α-quartz germanium oxide (P3₁21, no. 152), H substitutional on O by DD-RSH-CAM → nearest-neighbor H-Ge distance (charge state +1) 1.50 Å, H displacement from the ideal lattice site, charge state +1 0.19 Å, nearest-neighbor H-Ge distance (charge state 0) 1.72 Å, H displacement from the ideal lattice site, charge state 0 0.16 Å, nearest-neighbor H-Ge distance (charge state -1) 1.50 Å, H displacement from the ideal lattice site, charge state -1 0.53 Å